DFT results

According to r2SCAN+rVV10, the reaction Cl* + Hf(NEtMe)4 → NEtMe* + HfCl(NEtMe)3 (Hf(NEtMe)4 = tetrakis(ethylmethylamido)hafnium) on α-cristobalite SiO2(101) slab terminated with chlorine at 4.9 atoms/nm² (surface cell area 1.63 nm²) has a lower bound on the transition state's imaginary frequency of 90 cm-1 and a zero-point correction to the transition-state energy (relative to the separated reactants) of 0.09 eV.
At the r2SCAN+rVV10 level, the reaction MoF6 → MoF5* + F* on TiN(111) capped with a complete NH layer in place of the next N layer (surface cell area 0.93 nm²) (remark: a structure isn't fully relaxed) shows a lower bound on the transition state's imaginary frequency of 37 cm-1 and a zero-point correction to the transition-state energy (relative to the separated reactants) of 0.05 eV.